EAM (force field) run on hexagonal TaAu3 (space group P-6m2, No. 187) finished: bulk modulus K = 147 GPa
HSE06 run on IrSnTe4 (space group C2) finished: computed band gap = 0.00 eV
HSE06 run on monoclinic ordered NaInS1.5Te0.5 (space group C2, No. 5) finished: electron effective mass = 0.27 mₑ
PBEsol+DMFT run on hexagonal MoRu3Co2 (space group P-6m2, No. 187) finished: largest persistent d-electron local moment in the paramagnet = 0.564 μ_B, largest instantaneous d-electron local moment = 1.753 μ_B, m*/m_band = 1.614
evGW0@r2SCAN run on rhombohedral LaInS2 (space group R-3m, No. 166), +3% biaxial strain parallel to (0001), zero out-of-plane strain finished: computed band gap = 2.69 eV
HSE06 run on hexagonal GaAl2Sb3 (space group P63mc, No. 186) finished: ΔE_f = -0.26 eV atom⁻¹
r2SCAN run on orthorhombic In2SnS4 (space group Cmcm, No. 63) finished: hole conductivity effective mass (directional harmonic mean) = 0.376 mₑ
r2SCAN run on tetragonal ordered MnSe0.2Te0.8 (space group I-4m2, No. 119), lattice fixed to that of Cd5SeTe4 finished: C44 = 18.76 GPa, maximum local spin moment = 4.700 μ_B, Poisson's ratio ν_H in the Hill approximation = 0.294, aggregate compressional wave velocity V_P = 3.410 km s⁻¹, polycrystalline shear wave velocity = 1.842 km s⁻¹, Debye temperature (elastic) = 189.2 K
r2SCAN+D3(BJ) run on tetragonal SrAg4Ge3 (space group P4/mmm, No. 123) finished: ΔE_f = -0.14 eV atom⁻¹
r2SCAN run on orthorhombic Ba2MgBi2 (space group Cmc21, No. 36), ε_[010] = -0.8%, uniaxial finished: volume = 40.4 Å^3/atom
PBEsol run on orthorhombic HfTa4 (space group Fmmm, No. 69) finished: density of states N(E) averaged over approximately E_F ± 0.2 eV = 1.445 states/eV per atom
PBEsol run on tetragonal MnFe3 (space group P4/mmm, No. 123) finished: computed band gap = 0.00 eV
optPBE-vdW run on La2Ir3CuZn4 (space group P-4m2) (remark: doubtful) finished: density of states N(E) averaged over approximately E_F ± 0.2 eV = 0.399 states/eV per atom
MS-PBEl run on monoclinic Mg2Au3Ag4 (space group C2/m, No. 12), at a pressure of 5 GPa finished: volume = 16.5 Å^3/atom
PET-OMat-S (machine-learned potential) run on Cs2AuRhCl6 (space group Fm-3m) finished: ΔE_f = -1.21 eV atom⁻¹
SevenNet-0 (machine-learned potential) run on monoclinic Mg2AgGaTe3Se (space group Cm, No. 8) finished: bulk modulus K = 38 GPa
HSE06 run on trigonal germanium carbide (space group P3m1, No. 156), at a pressure of 6 GPa finished: (V − V_0)/V_0 = -2.837 %
PBEsol run on tetragonal ordered Cd0.5Zn0.5S (space group P-4m2, No. 115), ε_biax = -0.8% in the (110) plane finished: unit-cell parameter a = 3.938 Å, c-axis lattice parameter = 11.23 Å, crystallographic density D_x = 4.614 g/cm^3, average nearest-neighbor distance = 2.399 Å, minimum first-shell distance around Cd = 2.501 Å, longest Cd bond length in the first coordination shell = 2.506 Å
r2SCAN+D3(BJ) run on triclinic C4Br4S3 (space group P-1, No. 2) finished: computed band gap = 1.52 eV
HSE06 run on Cu4CoSn2S7 (space group C2) (remark: not the ground state) finished: computed band gap = 1.14 eV
PBEsol run on rhombohedral Ga2Al5P4As3 (space group R3m, No. 160), lattice fixed to that of In2Al5P4As3 finished: hole conductivity effective mass (directional harmonic mean) = 0.202 mₑ
vdW-DF-cx run on monoclinic Ca2ScMoO6 (space group C2/m, No. 12) finished: density of states N(E) averaged over approximately E_F ± 0.2 eV = 0.398 states/eV per atom
PBEsol run on InYAl2N4 (space group P3m1), -3% biaxial strain in the (0001) plane (remark: without LO-TO splitting) finished: ω_max(Γ) = 797 1/cm
HSE06 run on MgSc5Mn3Ni3 (space group Imm2) finished: magnetic moment = 1.17 μB per atom